First-principles data

crystal	space group	method	computed energy gap [eV]	expt.
MgGeB2O6	C2/c	r2SCAN	4.42	-
Sb16S3	R-3m	HSE06	0.00	-
As1 Cu1 Pb1 S3	Pmn21, orthorhombic	HSE06	1.72	band gap = 1.31 eV (orthorhombic)
Bi2 Ni1 Y5	Pnma, orthorhombic	r²SCAN+rVV10	0.00	-
Cl4 Tl1	C2/m, monoclinic	r²SCAN+rVV10	2.12	-
Bi2 In1 O6 Tl1	R3, rhombohedral	HSE06	3.27	-
Pd8Cu2Te	C2/m	HSE06	0.00	-
Lu2 Mg1 S4	Fd-3m, cubic	HSE06	2.88	-
Al3 Pt2 Rh1 Zr3	P-62m, hexagonal	r2SCAN	0.00	-
Ir1 K1 O3 Sr1	C2/m, monoclinic	HSE06	0.00	-
Am1 O3 Rb1	Pm-3m, cubic	HSE06	2.40	-
Cd5 Cl12 Ge1	C2/m, monoclinic	HSE06	3.97	-
Cs2NaCmI6	Fm-3m	HSE06	4.15	-
LaMnGeO5	P-1	HSE06	2.97	-
Cu1 Na2 O10 Si4	P-1, triclinic	HSE06	4.62	-
Pd1 Si1 Ta1	Pnma, orthorhombic	r2SCAN	0.00	-
K1 Pt2 Se3	R-3m, rhombohedral	HSE06	1.56	-
Ca1 Se3 Y2	P-3m1, trigonal	HSE06	0.00	-
Al1 Ga1 Pd4 Zr2	P-3m1, trigonal	r2SCAN	0.00	-
Cr1 Na2 S6 Zr2	C2/m, monoclinic	HSE06	0.00	-
O10 Th4 U1	R-3m, rhombohedral	HSE06	2.66	-
Mo1 Nb4 S10	R3m, rhombohedral	HSE06	0.00	-
Br8 Fe2 Rb1 Tl1	P-1, triclinic	HSE06	2.96	-
C15H14N2O2S	P-1, triclinic	HSE06	3.10	-
Mo1 N8 Ti7	Fm-3m, cubic	HSE06	0.00	-
Pt6 Rh2 Ru1	C2/m, monoclinic	HSE06	0.00	-
Ga5 La3 O14 Pt1	P321, trigonal	GW (G0W0 from r²SCAN)	4.71	-
Fe2Ti3V(PO4)6	P1	HSE06	1.58	-
F6 K1 P1	R-3, rhombohedral	HSE06	10.07	-
LBO (LiB3O5)	Pna21	HSE06	8.35	band gap = 7.75 eV (298 K, direct)
Ba3 O26 Si4 Ta6	P-62m, hexagonal	HSE06	4.65	-
In2 O6 Sc1 V1	R3, rhombohedral	r²SCAN+U	1.41	-